DFT results

r2SCAN+U+rVV10 run on CuPdSi2O6 (space group Pmna) finished: modulus of rigidity = 33 GPa, tensile modulus = 83 GPa
r²SCAN run on BaCu₉Al₄ (space group #140) finished: density = 6.54 g/cm^3, energy above the convex hull of competing phases = -3 meV atom⁻¹, cohesive energy = 3.90 eV/atom, density of states at the Fermi level = 0.43 per eV per atom
r2SCAN+rVV10 run on Si2O3Cl2 (space group C2) finished: ΔH_f = -2.47 eV/atom
r2SCAN+rVV10 run on LiScNiGe (space group #216) finished: ΔH_f = -0.66 eV/atom
HSE06 run on La₂YMgO₅Cl (space group #14) finished: calculated smallest direct band-gap energy E_g,dir = 4.76 eV
r²SCAN run on Co3InN (space group Pm-3m), (111) surface finished: E_vac − E_F = 4.74 eV
DD-r2SCANH with spin-orbit coupling run on RbY₃In₂Se₆ (space group #2) finished: lowest direct band-to-band transition energy minus band gap in DD-r2SCANH = 0.40 eV
r²SCAN run on Si₅As₃H (space group #164) finished: modulus of rigidity = 18 GPa, tensile modulus = 44 GPa